Computed values

crystal; symmetry; case; theory; remark; change in relaxed work of separation per Mo atom (bulk-to-surface segregation energy, negative if embrittling) [eV]; change in relaxed work of separation ΔW_sep/W_sep,0 relative to the pure crystal [%]
cubic elemental rhodium; #225; (111) cleavage with Mo replacing Rh atoms at the fracture plane, molybdenum sheet concentration 4.0/nm², equivalent to 1 in every 4 primitive planar cells, neutral supercell, split at an interlayer distance of 2.19 Å; RPBE on rescaled r2SCAN geometries; "the same calculation in r2SCAN missed its lab check; may be of another magnetic state"; 0.48; 8.2